Calculated properties

At the binary-encounter-Bethe (BEB) theory on Hartree-Fock orbitals with an ωB97M-V threshold level, gaseous SeH(NCO) (name: hydrido(isocyanato)selenium) (remark: not checked against measurements) shows a total electron-impact ionization cross section at 70 eV of 8.10 Å², a total electron-impact ionization cross section at 100 eV of 7.99 Å², a total electron-impact ionization cross section at 200 eV of 6.46 Å², a total electron-impact ionization cross section at 500 eV of 3.85 Å² and a total electron-impact ionization cross section at 1000 eV of 2.35 Å².
According to binary-encounter-Bethe (BEB) theory on Hartree-Fock orbitals with an ωB97M-V threshold, gaseous GeCl2(OiPr) (name: dichloro(isopropoxo)germanium) (remark: not checked against measurements) has a total electron-impact ionization cross section at 70 eV of 17.7 Å², a total electron-impact ionization cross section at 100 eV of 17.3 Å², a total electron-impact ionization cross section at 200 eV of 13.7 Å², a total electron-impact ionization cross section at 500 eV of 8.04 Å² and a total electron-impact ionization cross section at 1000 eV of 4.86 Å².
At the binary-encounter-Bethe (BEB) theory on Hartree-Fock orbitals with an ωB97M-V threshold level, gaseous ZnMeI (name: iodo(methyl)zinc) (remark: not checked against measurements) shows a total electron-impact ionization cross section at 70 eV of 11.2 Å², a total electron-impact ionization cross section at 100 eV of 10.6 Å², a total electron-impact ionization cross section at 200 eV of 8.20 Å², a total electron-impact ionization cross section at 500 eV of 4.91 Å² and a total electron-impact ionization cross section at 1000 eV of 3.05 Å².
At the binary-encounter-Bethe (BEB) theory on Hartree-Fock orbitals with an ωB97M-V threshold level, gaseous MoBr2(CO)3 (name: dibromotricarbonylmolybdenum) (remark: not checked against measurements; Hartree-Fock's electronic state may differ from DFT's; a ground state's spin is unsure) shows a total electron-impact ionization cross section at 70 eV of 19.1 Å², a total electron-impact ionization cross section at 100 eV of 18.8 Å², a total electron-impact ionization cross section at 200 eV of 15.2 Å², a total electron-impact ionization cross section at 500 eV of 9.13 Å² and a total electron-impact ionization cross section at 1000 eV of 5.59 Å².
According to binary-encounter-Bethe (BEB) theory on Hartree-Fock orbitals with an ωB97M-V threshold, gaseous SiHBr (name: bromosilylene) (remark: not checked against measurements) has a total electron-impact ionization cross section at 70 eV of 8.06 Å², a total electron-impact ionization cross section at 100 eV of 7.39 Å², a total electron-impact ionization cross section at 200 eV of 5.39 Å², a total electron-impact ionization cross section at 500 eV of 2.96 Å² and a total electron-impact ionization cross section at 1000 eV of 1.74 Å².
At the binary-encounter-Bethe (BEB) theory on Hartree-Fock orbitals with an ωB97M-V threshold level, gaseous c-Si5H10 (name: cyclopentasilane) (remark: not checked against measurements) shows a total electron-impact ionization cross section at 70 eV of 20.0 Å², a total electron-impact ionization cross section at 100 eV of 18.4 Å², a total electron-impact ionization cross section at 200 eV of 13.4 Å², a total electron-impact ionization cross section at 500 eV of 7.33 Å² and a total electron-impact ionization cross section at 1000 eV of 4.31 Å².
According to binary-encounter-Bethe (BEB) theory on Hartree-Fock orbitals with an ωB97M-V threshold, gaseous Al(OEt) (name: ethoxoaluminium) (remark: not checked against measurements) has a total electron-impact ionization cross section at 70 eV of 9.99 Å², a total electron-impact ionization cross section at 100 eV of 9.60 Å², a total electron-impact ionization cross section at 200 eV of 7.52 Å², a total electron-impact ionization cross section at 500 eV of 4.38 Å² and a total electron-impact ionization cross section at 1000 eV of 2.65 Å².
According to binary-encounter-Bethe (BEB) theory on Hartree-Fock orbitals with an ωB97M-V threshold, gaseous Si(OMe)3(OPh) (name: trimethoxy(phenoxy)silane) (remark: not checked against measurements) has a total electron-impact ionization cross section at 70 eV of 27.6 Å², a total electron-impact ionization cross section at 100 eV of 27.6 Å², a total electron-impact ionization cross section at 200 eV of 22.6 Å², a total electron-impact ionization cross section at 500 eV of 13.6 Å² and a total electron-impact ionization cross section at 1000 eV of 8.34 Å².
According to binary-encounter-Bethe (BEB) theory on Hartree-Fock orbitals with an ωB97M-V threshold, gaseous MoI5 (name: molybdenum pentaiodide) (remark: not checked against measurements; Hartree-Fock's electronic state may differ from DFT's) has a total electron-impact ionization cross section at 70 eV of 29.0 Å², a total electron-impact ionization cross section at 100 eV of 26.7 Å², a total electron-impact ionization cross section at 200 eV of 19.6 Å², a total electron-impact ionization cross section at 500 eV of 10.8 Å² and a total electron-impact ionization cross section at 1000 eV of 6.40 Å².
At the binary-encounter-Bethe (BEB) theory on Hartree-Fock orbitals with an ωB97M-V threshold level, gaseous CoCl(CO) (name: carbonylchlorocobalt) (remark: not checked against measurements; Hartree-Fock's electronic state may differ from DFT's) shows a total electron-impact ionization cross section at 70 eV of 8.21 Å², a total electron-impact ionization cross section at 100 eV of 8.26 Å², a total electron-impact ionization cross section at 200 eV of 7.03 Å², a total electron-impact ionization cross section at 500 eV of 4.46 Å² and a total electron-impact ionization cross section at 1000 eV of 2.81 Å².
At the binary-encounter-Bethe (BEB) theory on Hartree-Fock orbitals with an ωB97M-V threshold level, gaseous RuO2I2 (name: diiododioxoruthenium) (remark: not checked against measurements; its ionization threshold is unsure; Hartree-Fock's electronic state may differ from DFT's) shows a total electron-impact ionization cross section at 70 eV of 15.4 Å², a total electron-impact ionization cross section at 100 eV of 14.9 Å², a total electron-impact ionization cross section at 200 eV of 11.8 Å², a total electron-impact ionization cross section at 500 eV of 6.94 Å² and a total electron-impact ionization cross section at 1000 eV of 4.22 Å².
According to binary-encounter-Bethe (BEB) theory on Hartree-Fock orbitals with an ωB97M-V threshold, gaseous WSF (name: fluorosulfidotungsten) (remark: not checked against measurements; Hartree-Fock's electronic state may differ from DFT's) has a total electron-impact ionization cross section at 70 eV of 9.10 Å², a total electron-impact ionization cross section at 100 eV of 8.83 Å², a total electron-impact ionization cross section at 200 eV of 7.06 Å², a total electron-impact ionization cross section at 500 eV of 4.21 Å² and a total electron-impact ionization cross section at 1000 eV of 2.57 Å².
At the binary-encounter-Bethe (BEB) theory on Hartree-Fock orbitals with an ωB97M-V threshold level, gaseous SnCl2(NMe3) (name: dichloro(trimethylamine)tin) (remark: not checked against measurements) shows a total electron-impact ionization cross section at 70 eV of 20.2 Å², a total electron-impact ionization cross section at 100 eV of 19.4 Å², a total electron-impact ionization cross section at 200 eV of 15.1 Å², a total electron-impact ionization cross section at 500 eV of 8.67 Å² and a total electron-impact ionization cross section at 1000 eV of 5.21 Å².
At the binary-encounter-Bethe (BEB) theory on Hartree-Fock orbitals with an ωB97M-V threshold level, gaseous ScOF (name: fluorooxoscandium) (remark: not checked against measurements; Hartree-Fock's electronic state may differ from DFT's) shows a total electron-impact ionization cross section at 70 eV of 6.43 Å², a total electron-impact ionization cross section at 100 eV of 6.56 Å², a total electron-impact ionization cross section at 200 eV of 5.65 Å², a total electron-impact ionization cross section at 500 eV of 3.56 Å² and a total electron-impact ionization cross section at 1000 eV of 2.23 Å².
At the binary-encounter-Bethe (BEB) theory on Hartree-Fock orbitals with an ωB97M-V threshold level, gaseous AsH(CF3) (name: hydrido(trifluoromethyl)arsenic) (remark: not checked against measurements) shows a total electron-impact ionization cross section at 70 eV of 7.54 Å², a total electron-impact ionization cross section at 100 eV of 7.74 Å², a total electron-impact ionization cross section at 200 eV of 6.69 Å², a total electron-impact ionization cross section at 500 eV of 4.24 Å² and a total electron-impact ionization cross section at 1000 eV of 2.66 Å².
According to binary-encounter-Bethe (BEB) theory on Hartree-Fock orbitals with an ωB97M-V threshold, gaseous Ga(SH)3 (name: tris(sulfanyl)gallium) (remark: not checked against measurements) has a total electron-impact ionization cross section at 70 eV of 14.3 Å², a total electron-impact ionization cross section at 100 eV of 13.5 Å², a total electron-impact ionization cross section at 200 eV of 10.3 Å², a total electron-impact ionization cross section at 500 eV of 6.00 Å² and a total electron-impact ionization cross section at 1000 eV of 3.66 Å².
At the binary-encounter-Bethe (BEB) theory on Hartree-Fock orbitals with an ωB97M-V threshold level, gaseous CuF(dmap) (name: (1-dimethylamino-2-propoxo)fluorocopper) (remark: not checked against measurements; Hartree-Fock's electronic state may differ from DFT's) shows a total electron-impact ionization cross section at 70 eV of 18.2 Å², a total electron-impact ionization cross section at 100 eV of 18.6 Å², a total electron-impact ionization cross section at 200 eV of 16.0 Å², a total electron-impact ionization cross section at 500 eV of 10.1 Å² and a total electron-impact ionization cross section at 1000 eV of 6.37 Å².
According to binary-encounter-Bethe (BEB) theory on Hartree-Fock orbitals with an ωB97M-V threshold, gaseous LaI3 (name: lanthanum triiodide) (remark: not checked against measurements; Hartree-Fock's electronic state may differ from DFT's) has a total electron-impact ionization cross section at 70 eV of 20.2 Å², a total electron-impact ionization cross section at 100 eV of 18.4 Å², a total electron-impact ionization cross section at 200 eV of 13.3 Å², a total electron-impact ionization cross section at 500 eV of 7.32 Å² and a total electron-impact ionization cross section at 1000 eV of 4.31 Å².
At the binary-encounter-Bethe (BEB) theory on Hartree-Fock orbitals with an ωB97M-V threshold level, gaseous Zn(OMe)2 (name: dimethoxozinc) (remark: not checked against measurements) shows a total electron-impact ionization cross section at 70 eV of 11.3 Å², a total electron-impact ionization cross section at 100 eV of 11.5 Å², a total electron-impact ionization cross section at 200 eV of 9.84 Å², a total electron-impact ionization cross section at 500 eV of 6.27 Å² and a total electron-impact ionization cross section at 1000 eV of 3.97 Å².
At the binary-encounter-Bethe (BEB) theory on Hartree-Fock orbitals with an ωB97M-V threshold level, gaseous InCl(NEt2) (name: chloro(diethylamido)indium) (remark: not checked against measurements) shows a total electron-impact ionization cross section at 70 eV of 19.8 Å², a total electron-impact ionization cross section at 100 eV of 19.3 Å², a total electron-impact ionization cross section at 200 eV of 15.4 Å², a total electron-impact ionization cross section at 500 eV of 9.17 Å² and a total electron-impact ionization cross section at 1000 eV of 5.60 Å².
At the binary-encounter-Bethe (BEB) theory on Hartree-Fock orbitals with an ωB97M-V threshold level, gaseous Pd(allyl)(OH) (name: (allyl)(hydroxo)palladium) (remark: not checked against measurements; Hartree-Fock's electronic state may differ from DFT's) shows a total electron-impact ionization cross section at 70 eV of 13.9 Å², a total electron-impact ionization cross section at 100 eV of 13.9 Å², a total electron-impact ionization cross section at 200 eV of 11.6 Å², a total electron-impact ionization cross section at 500 eV of 7.10 Å² and a total electron-impact ionization cross section at 1000 eV of 4.38 Å².
According to binary-encounter-Bethe (BEB) theory on Hartree-Fock orbitals with an ωB97M-V threshold, gaseous AuCl(NH3) (name: amminechlorogold) (remark: not checked against measurements; Hartree-Fock's electronic state may differ from DFT's) has a total electron-impact ionization cross section at 70 eV of 13.2 Å², a total electron-impact ionization cross section at 100 eV of 12.8 Å², a total electron-impact ionization cross section at 200 eV of 10.2 Å², a total electron-impact ionization cross section at 500 eV of 6.07 Å² and a total electron-impact ionization cross section at 1000 eV of 3.70 Å².
At the binary-encounter-Bethe (BEB) theory on Hartree-Fock orbitals with an ωB97M-V threshold level, gaseous Ni(CO)3(N2) (name: tricarbonyl(dinitrogen)nickel) (remark: not checked against measurements; its ionization threshold is unsure; Hartree-Fock's electronic state may differ from DFT's) shows a total electron-impact ionization cross section at 70 eV of 12.7 Å², a total electron-impact ionization cross section at 100 eV of 13.4 Å², a total electron-impact ionization cross section at 200 eV of 12.2 Å², a total electron-impact ionization cross section at 500 eV of 8.16 Å² and a total electron-impact ionization cross section at 1000 eV of 5.24 Å².
According to binary-encounter-Bethe (BEB) theory on Hartree-Fock orbitals with an ωB97M-V threshold, gaseous SiH3(OPh) (name: (phenoxy)silane) (remark: not checked against measurements) has a total electron-impact ionization cross section at 70 eV of 17.3 Å², a total electron-impact ionization cross section at 100 eV of 16.9 Å², a total electron-impact ionization cross section at 200 eV of 13.4 Å², a total electron-impact ionization cross section at 500 eV of 7.89 Å² and a total electron-impact ionization cross section at 1000 eV of 4.79 Å².
At the binary-encounter-Bethe (BEB) theory on Hartree-Fock orbitals with an ωB97M-V threshold level, gaseous RuH(PF3) (name: hydrido(trifluorophosphine)ruthenium) (remark: not checked against measurements; Hartree-Fock's electronic state may differ from DFT's) shows a total electron-impact ionization cross section at 70 eV of 11.5 Å², a total electron-impact ionization cross section at 100 eV of 11.7 Å², a total electron-impact ionization cross section at 200 eV of 10.0 Å², a total electron-impact ionization cross section at 500 eV of 6.30 Å² and a total electron-impact ionization cross section at 1000 eV of 3.93 Å².
At the binary-encounter-Bethe (BEB) theory on Hartree-Fock orbitals with an ωB97M-V threshold level, gaseous MoH2Cl (name: chlorodihydridomolybdenum) (remark: not checked against measurements; Hartree-Fock's electronic state may differ from DFT's) shows a total electron-impact ionization cross section at 70 eV of 8.99 Å², a total electron-impact ionization cross section at 100 eV of 8.63 Å², a total electron-impact ionization cross section at 200 eV of 6.75 Å², a total electron-impact ionization cross section at 500 eV of 3.93 Å² and a total electron-impact ionization cross section at 1000 eV of 2.37 Å².
At the binary-encounter-Bethe (BEB) theory on Hartree-Fock orbitals with an ωB97M-V threshold level, gaseous Zn(allyl)Cl (name: (allyl)chlorozinc) (remark: not checked against measurements) shows a total electron-impact ionization cross section at 70 eV of 13.0 Å², a total electron-impact ionization cross section at 100 eV of 12.7 Å², a total electron-impact ionization cross section at 200 eV of 10.3 Å², a total electron-impact ionization cross section at 500 eV of 6.27 Å² and a total electron-impact ionization cross section at 1000 eV of 3.91 Å².
According to binary-encounter-Bethe (BEB) theory on Hartree-Fock orbitals with an ωB97M-V threshold, gaseous AsF (name: arsenic monofluoride) (remark: not checked against measurements) has a total electron-impact ionization cross section at 70 eV of 4.58 Å², a total electron-impact ionization cross section at 100 eV of 4.45 Å², a total electron-impact ionization cross section at 200 eV of 3.58 Å², a total electron-impact ionization cross section at 500 eV of 2.14 Å² and a total electron-impact ionization cross section at 1000 eV of 1.31 Å².
According to binary-encounter-Bethe (BEB) theory on Hartree-Fock orbitals with an ωB97M-V threshold, gaseous MgCpBr (name: bromo(cyclopentadienyl)magnesium) (remark: not checked against measurements) has a total electron-impact ionization cross section at 70 eV of 16.9 Å², a total electron-impact ionization cross section at 100 eV of 16.1 Å², a total electron-impact ionization cross section at 200 eV of 12.4 Å², a total electron-impact ionization cross section at 500 eV of 7.08 Å² and a total electron-impact ionization cross section at 1000 eV of 4.25 Å².
At the binary-encounter-Bethe (BEB) theory on Hartree-Fock orbitals with an ωB97M-V threshold level, gaseous GaHCl (name: chlorohydridogallium) (remark: not checked against measurements) shows a total electron-impact ionization cross section at 70 eV of 6.81 Å², a total electron-impact ionization cross section at 100 eV of 6.50 Å², a total electron-impact ionization cross section at 200 eV of 5.12 Å², a total electron-impact ionization cross section at 500 eV of 3.11 Å² and a total electron-impact ionization cross section at 1000 eV of 1.95 Å².
According to binary-encounter-Bethe (BEB) theory on Hartree-Fock orbitals with an ωB97M-V threshold, gaseous Pd(CO) (name: carbonylpalladium) (remark: not checked against measurements; Hartree-Fock's electronic state may differ from DFT's) has a total electron-impact ionization cross section at 70 eV of 8.74 Å², a total electron-impact ionization cross section at 100 eV of 8.80 Å², a total electron-impact ionization cross section at 200 eV of 7.47 Å², a total electron-impact ionization cross section at 500 eV of 4.67 Å² and a total electron-impact ionization cross section at 1000 eV of 2.90 Å².
According to binary-encounter-Bethe (BEB) theory on Hartree-Fock orbitals with an ωB97M-V threshold, gaseous ScEtCl2 (name: dichloro(ethyl)scandium) (remark: not checked against measurements; Hartree-Fock's electronic state may differ from DFT's) has a total electron-impact ionization cross section at 70 eV of 14.9 Å², a total electron-impact ionization cross section at 100 eV of 14.4 Å², a total electron-impact ionization cross section at 200 eV of 11.3 Å², a total electron-impact ionization cross section at 500 eV of 6.57 Å² and a total electron-impact ionization cross section at 1000 eV of 3.96 Å².